Computed values

Calculations on EtOH/Al(111) (clean surface) (coverage 0.91 per nm², intact) with r2SCAN+rVV10 yield a work function change on adsorption of -0.98 eV.
With rev-vdW-DF2, we obtain for Al(C2H5)3 adsorbed on Al-terminated θ-CuAl2(001) precovered with 1.1 dmap per nm² (1.83 nm² cell, dmap: 1-dimethylamino-2-propoxide) (remark: it may split as it lands) a work function change on adsorption of 0.27 eV and a highest harmonic wavenumber of the adsorbate of 2999 cm-1.
With r2SCAN+rVV10, we obtain for C5H5N adsorbed on clean Ti(0001) (coverage 0.84 per nm², intact) (remark: the slab's magnetism is unchecked; the slab's magnetism is probably much exaggerated) a work function change on adsorption of -0.47 eV and a magnitude of the adsorbate's Hirshfeld spin moment of 0.15 μB.
With rev-vdW-DF2, we obtain for Al(Me-amd) adsorbed on Al/Sc-terminated Al3Sc(111) (Me-amd: N,N'-dimethylacetamidinate) a work function change on adsorption (one adsorbate per 1.16 nm²) of -1.19 eV and a highest harmonic wavenumber of the adsorbate of 3086 cm-1.